sublimation 1/2 Al2(C4H7O3)2(Me)4(s) → AlC6H13O3(g) (C4H7O3 has SMILES COC(=O)C(C)[O-]), molecular crystal, space group P21/c, Z = 2 in the primitive cell, hypothetical structure based on the Ga analogue by rev-vdW-DF2 (remark: this method missed its lab check on differences between like compounds; probably too high, as the crystal has no thermal expansion or disorder) => entropy change on sublimation at 298 K and 1 bar 241 J/(mol K)
solid Ru(C5H4F)2 (C5H4F has SMILES Fc1cc[cH-]c1), molecular crystal, space group P21/c, Z = 4 in the primitive cell, hypothetical structure based on the Fe analogue by rev-vdW-DF2 (remark: this method missed its lab check on differences between like compounds; probably too high, as the crystal has no thermal expansion or disorder) => entropy change on sublimation at 298 K and 1 bar 208 J/(mol K)
sublimation Os2(C5HF6N2)2(CO)6(s) → Os2(C5HF6N2)2(CO)6(g) (C5HF6N2 has SMILES FC(F)(F)c1cc(C(F)(F)F)[n-]n1), crystalline molecular solid, P4̄21m symmetry, primitive-cell Z = 2 by rev-vdW-DF2 (remark: this method missed its lab check on differences between like compounds; probably too high, as the crystal has no thermal expansion or disorder) => entropy change on sublimation at 298 K and 1 bar 254 J/(mol K)
sublimation 1/2 Zn2(S2CNEt2)4(s) → ZnC10H20N2S4(g), crystalline molecular solid, P21/c symmetry, primitive-cell Z = 2 by rev-vdW-DF2 (remark: this method missed its lab check on differences between like compounds; probably too high, as the crystal has no thermal expansion or disorder) => entropy change on sublimation at 298 K and 1 bar 258 J/(mol K)
solid Mo(C4H6)3 (C4H6 has SMILES C=CC=C), molecular crystal, space group P63/m, 2 formula units per primitive cell, an ordered model of a disordered crystal by rev-vdW-DF2 (remark: this method missed its lab check on differences between like compounds; probably too high, as the crystal has no thermal expansion or disorder) => entropy change on sublimation at 298 K and 1 bar 179 J/(mol K)
solid compound Ga(C₅H₁₁N)Cl₃ (C₅H₁₁N denotes the species with SMILES C₁CCNCC₁), crystalline molecular solid, P1̄ symmetry, primitive-cell Z = 2 by rev-vdW-DF2 (remark: this method missed its lab check on differences between like compounds; probably too high, as the crystal has no thermal expansion or disorder) => entropy change on sublimation at 298 K and 1 bar 197 J/(mol K)
sublimation 1/2 Zn2(C10H24N3O)2(Me)2(s) → ZnC11H27N3O(g) (C10H24N3O has SMILES CN(C)CC([O-])(CN(C)C)CN(C)C), crystalline molecular solid, P21/c symmetry, primitive-cell Z = 2 by rev-vdW-DF2 (remark: this method missed its lab check on differences between like compounds; probably too high, as the crystal has no thermal expansion or disorder) => entropy change on sublimation at 298 K and 1 bar 255 J/(mol K)
sublimation Cu2(C10H21N2)2(s) → Cu2(C10H21N2)2(g) (C10H21N2 has SMILES CCC(C)N=C(C)[N-]C(C)CC), molecular crystal in C2/c with Z = 2 in the primitive cell, ordered approximant of a disordered structure by rev-vdW-DF2 (remark: this method missed its lab check on differences between like compounds; probably too high, as the crystal has no thermal expansion or disorder; the crystal's structure is less sure, from a coarse mesh; a very soft mode may overstate the entropy and pressure) => entropy change on sublimation at 298 K and 1 bar 252 J/(mol K)
solid Zn(tmeda)(C8H4F3O2S)2 (C8H4F3O2S has SMILES O=C(C=C([O-])C(F)(F)F)c1cccs1), molecular crystal, space group P21/c, 4 formula units per primitive cell by rev-vdW-DF2 (remark: this method missed its lab check on differences between like compounds; probably too high, as the crystal has no thermal expansion or disorder; a very soft mode may overstate the entropy and pressure) => entropy change on sublimation at 298 K and 1 bar 274 J/(mol K)
solid Sn(tBu)2(C5H4NSe)2 (C5H4NSe has SMILES [Se-]c1ccccn1), molecular crystal, space group C2, 1 formula unit per primitive cell by rev-vdW-DF2 (remark: this method missed its lab check on differences between like compounds; probably too high, as the crystal has no thermal expansion or disorder) => entropy change on sublimation at 298 K and 1 bar 229 J/(mol K)
bulk solid GeF₄, molecular crystal, sp. gr. I4̄3m, Z(primitive) = 1 by rev-vdW-DF2 (remark: this method missed its lab check on differences between like compounds; probably too high, as the crystal has no thermal expansion or disorder) => entropy change on sublimation at 298 K and 1 bar 147 J/(mol K)
sublimation of 2 mol of solid CrO₂F₂ to 1 mol of gaseous Cr₂F₄O₄, layered solid with P21/c symmetry and 4 formula units per primitive unit cell by rev-vdW-DF2 (remark: this method missed its lab check on differences between like compounds; probably too high, as the crystal has no thermal expansion or disorder; the volume may be wrong, to judge by measurements; the crystal's bond lengths may be wrong, to judge by measurements) => entropy change on sublimation at 298 K and 1 bar 176 J/(mol K)
solid Ni(C12H28NP2SeTe)2 (C12H28NP2SeTe has SMILES CC(C)P(=[Se])(N=P([Te-])(C(C)C)C(C)C)C(C)C), molecular crystal, sp. gr. P1̄, Z(primitive) = 1 by rev-vdW-DF2 (remark: this method missed its lab check on differences between like compounds; probably too high, as the crystal has no thermal expansion or disorder; a very soft mode may overstate the entropy and pressure) => entropy change on sublimation at 298 K and 1 bar 300 J/(mol K)
bulk solid SiH₄, molecular crystal, space group P212121, 4 formula units per primitive cell, hypothetical packing copied from the Ge analogue by rev-vdW-DF2 (remark: this method missed its lab check on differences between like compounds; probably too high, as the crystal has no thermal expansion or disorder; the crystal has an imaginary mode) => entropy change on sublimation at 298 K and 1 bar 111 J/(mol K)
W₂Br₈S₂(s) → W₂Br₈S₂(g), crystalline molecular solid, P21/c symmetry, primitive-cell Z = 2 by rev-vdW-DF2 (remark: this method missed its lab check on differences between like compounds; probably too high, as the crystal has no thermal expansion or disorder; the crystal's vibrations may need more k-points) => entropy change on sublimation at 298 K and 1 bar 224 J/(mol K)
bulk solid Ru(C₅H₅)₂, molecular crystal in the Pnma structure, primitive cell containing 4 formula units by rev-vdW-DF2 (remark: this method missed its lab check on differences between like compounds; probably too high, as the crystal has no thermal expansion or disorder) => entropy change on sublimation at 298 K and 1 bar 181 J/(mol K)
sublimation Cu2(C10H19N2)2(s) → Cu2(C10H19N2)2(g) (C10H19N2 has SMILES CC(C)(C)N=C1CCC(C)(C)[N-]1), crystalline molecular solid, P21/c symmetry, primitive-cell Z = 2 by rev-vdW-DF2 (remark: this method missed its lab check on differences between like compounds; probably too high, as the crystal has no thermal expansion or disorder; a very soft mode may overstate the entropy and pressure) => entropy change on sublimation at 298 K and 1 bar 242 J/(mol K)
solid Ga2(C11H24Te2)Cl6 (C11H24Te2 has SMILES CC(C)(C)[Te]CCC[Te]C(C)(C)C), molecular crystal, space group P-1, 2 formula units per primitive cell by rev-vdW-DF2 (remark: this method missed its lab check on differences between like compounds; probably too high, as the crystal has no thermal expansion or disorder) => entropy change on sublimation at 298 K and 1 bar 263 J/(mol K)
solid Rh(C8H12)(C9H7) (C8H12 has SMILES CC1=C(C)C(C)=C1C, C9H7 has SMILES c1cc[c-]2cccc2c1), molecular crystal, space group P21, 2 formula units per primitive cell, hypothetical packing copied from the Co analogue by rev-vdW-DF2 (remark: this method missed its lab check on differences between like compounds; probably too high, as the crystal has no thermal expansion or disorder) => entropy change on sublimation at 298 K and 1 bar 220 J/(mol K)
solid Cu(C13H25N2)(C8H18Si2) (C13H25N2 has SMILES CC(=CC(C)=NCC(C)C)[N-]CC(C)C, C8H18Si2 has SMILES C[Si](C)(C)C#C[Si](C)(C)C), crystalline molecular solid, P1̄ symmetry, primitive-cell Z = 2 by rev-vdW-DF2 (remark: this method missed its lab check on differences between like compounds; probably too high, as the crystal has no thermal expansion or disorder; a very soft mode may overstate the entropy and pressure) => entropy change on sublimation at 298 K and 1 bar 273 J/(mol K)
solid C2H8Br2Si2 (SMILES Br[SiH2]CC[SiH2]Br), crystalline molecular solid, Pbca phase, Z = 4 per primitive cell by rev-vdW-DF2 (remark: this method missed its lab check on differences between like compounds; probably too high, as the crystal has no thermal expansion or disorder) => entropy change on sublimation at 298 K and 1 bar 207 J/(mol K)
sublimation 1/2 Ga2(C5H10N)2H4(s) → GaC5H12N(g) (C5H10N has SMILES C1CC[N-]CC1), crystalline molecular solid, P21/c symmetry, primitive-cell Z = 2 by rev-vdW-DF2 (remark: this method missed its lab check on differences between like compounds; probably too high, as the crystal has no thermal expansion or disorder) => entropy change on sublimation at 298 K and 1 bar 204 J/(mol K)
the sublimation HfCl4(s) → HfCl4(g), chain structure, space group P2/c, 2 formula units per primitive cell by rev-vdW-DF2 (remark: this method missed its lab check on differences between like compounds; probably too high, as the crystal has no thermal expansion or disorder) => entropy change on sublimation at 298 K and 1 bar 189 J/(mol K)
solid SiI4, molecular crystal, space group Pa-3, 8 formula units per primitive cell by rev-vdW-DF2 (remark: this method missed its lab check on differences between like compounds; probably too high, as the crystal has no thermal expansion or disorder) => entropy change on sublimation at 298 K and 1 bar 164 J/(mol K)